Computed values

ZrPdGe(001) slab [Pnma, no. 62], t_film = 7.7 Å by r2SCAN → work function 3.61 eV
CuO2Br, (11-20) surface slab, slab thickness of about 9 Å, surface indexed in the ordered cell by rVV10 (remark: doubtful) → work function 5.85 eV